DFT results

a-InGaZnO4, O atom (bonded to 1 Ga and 3 Zn; 2.71 Å from the defect) at an O vacancy (charge 0; the missing O was bonded to 1 In, 1 Ga and 2 Zn; nearest metals Ga at 1.5 Å, Zn at 1.7 Å, In at 2.3 Å, Zn at 2.6 Å and Zn at 3.3 Å); r2SCAN meta-GGA (remark: not checked against measurements; a learned potential made the glass; with the core hole its sign may differ); initial-state contribution to the O 1s binding energy shift from the average over O atoms in the defect-free film: 0.20 eV; O 1s BE shift (initial state only, same atom, defective minus pristine): 0.03 eV